Computed values

Crystal & Space group & System & Functional & Remark & Result \\
\hline
enol tautomer of acetylacetone adsorbed on bare Cu(110) & - & coverage 0.93 per nm², intact & vdW-DF2 & - & shortest bond from adsorbate O to surface Cu 2.22 angstrom \\
one Br atom on free-standing graphene with a divacancy rebuilt as three pentagons and three heptagons & - & - & r2SCAN+rVV10 & r2SCAN+rVV10 missed the one such barrier measured; bonds of the sheet break open & energy at the permeation saddle point (free-atom limit taken as zero) 7.37 eV; transition-state energy for passing through the sheet, relative to ½ Br$_{2}$ 8.52 eV; TS energy for passing through the layer relative to the pristine-layer adatom 8.11 eV \\
h-BN & P63/mmc & Si on B's site next to interstitial H, at the measured lattice, charge +1, spin 1/2, about Cs symmetry, nucleus: B with 3 N at 1.44 to 1.45 Å, 3.19 Å from the atom with the most spin, mean of 2 alike & r2SCAN on HSE06 geometries & this charge is never the stable one; in a test radical the isotropic part was over 25% off the all-electron value & isotropic hyperfine parameter a for ¹¹B -1.91 MHz; dipolar hyperfine coupling T of ¹¹B (A∥ = a$_{iso}$ + 2T) 1.04 MHz \\
a Ga vacancy near the interface of Al2O3 on As-terminated In0.5Ga0.5As(001) & - & 2.4 Å into the In0.5Ga0.5As from interface 1, the upper As-terminated (001) face of In0.5Ga0.5As against Al2O3, at a site bonded to 4 As & DFT-HSE06 & one site in one model; the carrier is trapped on other atoms nearby & net spin polarization N↑ − N↓ in charge state -2 1 μB; closest As–As distance across the vacancy at charge -2 2.48 angstrom; largest atomic Hirshfeld spin population, on In, charge state -2 0.38 μB \\
GaAs (110) surface, otherwise clean & - & reaction Cl* + H* → HCl(g) (recombinative desorption) at two bonded surface atoms (Ga-Cl and As-H), 1.35 nm² cell & ωB97M-V//r2SCAN+rVV10 & not checked against measurements & energy of reaction to the separated products 1.32 eV; reaction energy to the adsorbed products, before desorption 0.98 eV; energy needed to release the adsorbed product into the gas phase 0.35 eV \\
Si2H6 adsorbed on Ir(211) precovered with 1.6 acac per nm² & - & 1.82 nm² cell, acac: acetylacetonate & rev-vdW-DF2 & this method missed its lab check on clean surfaces; it may split as it lands; the layer has a lower arrangement that the search missed & adsorption energy ΔE$_{ads}$ (exothermic negative) -0.52 eV \\
diamond cubic Si & Fd$\bar{3}$m, #227 & substitutional platinum atom complexed with a sodium interstitial defect, charge 0, spin 1/2, about C1 symmetry, nucleus: Si with 4 Si at 2.35 to 2.36 Å, 5.93 Å from the atom with the most spin & PBEsol on HSE06 geometries & the ground state is unsure; the isotropic part lacks core polarization & ²⁹Si a$_{iso}$ -24.4 MHz; anisotropic ²⁹Si hyperfine constant b (A∥ = a + 2b) -3.32 MHz \\
amorphous SiO$_{2}$ with 4.1 OH groups/nm² & - & Ti atom (in a molecule with no bond to the surface; bonded to 4 Br) of intact adsorbed TiBr4, coverage 0.69 per nm² & r2SCAN ΔSCF on r2SCAN+rVV10 geometries & not checked against measurements; one small patch, and a learned potential made the glass; the surface is metastable, as it has a lower form; less sure for a transition metal in a compound & ΔBE(Ti 2p3/2) vs. gas-phase TiBr$_{4}$ (reference Ti bonded to 4 Br) -0.64 eV; initial-state Ti 2p3/2 chemical shift referenced to Ti bonded to 4 Br atoms in the free TiBr$_{4}$ molecule 0.12 eV; final-state effect on the Ti 2p3/2 core-electron binding energy shift from Ti bonded to 4 Br in gaseous TiBr$_{4}$ -0.76 eV \\
monoclinic Ga$_{2}$O$_{3}$ & - & tellurium dopant on an oxygen site, charge +2, on the O site with 3 Ga at 1.84 to 1.94 Å & DFT-r2SCAN & - & Bader charge on a single Ga atom at 4.3 Å from the defect centre 1.97 e; Bader charge on a single O atom at 4.3 Å from the defect centre -1.30 e; Bader charge on a single O atom at 4.7 Å from the defect centre -1.30 e \\
gaseous TiCpCl & - & name: chloro(cyclopentadienyl)titanium & G0W0@ωB97X-D3(BJ)//ωB97X-D3(BJ) & not checked against measurements & electron binding energy of occupied level 13, numbered downward from the highest with degenerate levels taken together 23.3 eV; electron binding energy of occupied level 14, numbered downward from the highest with degenerate levels taken together 27.5 eV \\
pristine Co(0001) & - & C atom (in C2H5; bonded to 3 H and C) of the adsorbed product of the step ZnEt* → Zn* + Et* (earlier: ZnEt2 dissociates at its bond to Et), coverage 1.19 per nm² & RPBE ΔSCF on r2SCAN+rVV10 geometries & not checked against measurements; the product may have lower forms & C 1s CLS (reference: C bonded to 3 H and C in gas-phase Et2Zn, work function φ of the adsorbate-free surface added) -0.91 eV \\
alpha-GaN & - & scandium dopant on a gallium site complexed with interstitial nitrogen, charge +1, spin 1, about Cs symmetry, nucleus: Ga with 4 N at 1.92 to 1.96 Å, 4.51 Å from the atom with the most spin, mean of 2 alike & r2SCAN on HSE06 geometries & the isotropic part lacks core polarization; in a test radical the isotropic part was over 25% off the all-electron value & A$_{iso}$(⁶⁹Ga) 7.49 MHz; dipolar hyperfine coupling T(⁶⁹Ga) (A∥ = A$_{iso}$ + 2T) 1.09 MHz \\